Simulation summary

Crystal	Symmetry	Case	Functional	Remark	Result
GdCuAl	P-62m	-	r2SCAN	-	mean atomic volume 19.3 Å3/atom
HfYO2N	Pna21	-	r2SCAN	-	ΔHf -3.12 eV atom⁻¹
HfVCo	Cmcm	-	r2SCAN	-	net spin moment 0.00 Bohr magnetons per atom
Cs3BO3	Cmcm	-	PBE	-	crystallographic density Dx 4.09 g/cm^3; energy relative to competing phases -112 meV atom⁻¹; crystal binding energy relative to isolated atoms 4.41 eV atom⁻¹
palladium platinum telluride PdPtTe4	P-3m1	-	r2SCAN	-	mean atomic volume 25.4 Å3/atom
potassium manganese iron sulfide KMn2FeS4	P2/c	-	r2SCAN	the magnetic order is undecided	largest atom-resolved magnetic moment 3.92 Bohr magnetons; saturation magnetization 0.00 T
Nb2MoBe2	P4/mbm	-	r2SCAN	-	crystallographic density Dx 7.31 g/cm^3; energy relative to competing phases -10 meV atom⁻¹; crystal binding energy relative to isolated atoms 5.43 eV atom⁻¹; Fermi-level density of states 0.53 per eV per atom
Cu2Mn3F10	P1	-	r²SCAN+U	-	crystallographic density Dx 4.33 g/cm^3; energy relative to competing phases 33 meV atom⁻¹
cesium sodium sulfide CsNaS	P213	-	r2SCAN	-	crystallographic density Dx 3.07 g/cm^3; energy relative to competing phases 68 meV atom⁻¹; crystal binding energy relative to isolated atoms 2.80 eV atom⁻¹
orthorhombic VCaO3	-	double counting: following, kelvin: 600	PBEsol+DMFT at 600 K	-	magnetic-ion character at the poorer band edge in DMFT, set to 0 if gapless or if a wide band determines the gap 0.0 %
lanthanum copper sulfide LaCuS2	P21/c	-	HSE06	-	calculated lowest direct bandgap 2.20 eV
KSr2ScSe4	Cmmm	-	r2SCAN	-	mean atomic volume 28.6 Å3/atom
MgLiBO3	C2/c	-	r2SCAN	-	crystallographic density Dx 2.65 g/cm^3
CsTaN2	I-42d	-	r²SCANh	-	ΔHf -1.13 eV atom⁻¹
Sr-Co-In-Sn compound SrCoIn4Sn	P4/mmm	spin-unpolarized	r2SCAN	-	mean atomic volume 23.7 Å3/atom
UTa4C5	R-3m	ion: Cu, by: interstitial	the learned potential PET-OMat (on structures that it relaxed and DFT didn't)	-	Cu interstitial migration energy Em (machine learning interatomic potential) 0.90 eV; MLFF-predicted migration energy Em for 3D diffusion of Cu_i 1.96 eV
CsLi3F4	P4/nmm	-	r²SCAN+rVV10	-	net spin moment 0.00 Bohr magnetons per atom
Y(OH)2F	P21/m	-	r²SCAN+rVV10	-	ΔHf -2.70 eV atom⁻¹
Si2O3F2	Fdd2	-	PBE	-	crystallographic density Dx 1.99 g/cm^3; energy relative to competing phases -1 meV atom⁻¹; crystal binding energy relative to isolated atoms 5.89 eV atom⁻¹
K3SbSe4	R3c	-	r2SCAN	-	crystallographic density Dx 3.52 g/cm^3; energy relative to competing phases -31 meV atom⁻¹; crystal binding energy relative to isolated atoms 2.93 eV atom⁻¹
Y-Os compound Y3Os	Pnma	-	r2SCAN	-	mean atomic volume 26.9 Å3/atom
Cs2NaHoS3	C2/m	-	HSE06	4f levels left out	calculated lowest direct bandgap 3.51 eV
sodium tin carbide NaSnC3	P-3m1	-	r²SCAN+rVV10	-	mean atomic volume 16.9 Å3/atom
zinc nickel oxide Zn3NiO4	Pm-3m	-	PBE	-	mean atomic volume 9.9 Å3/atom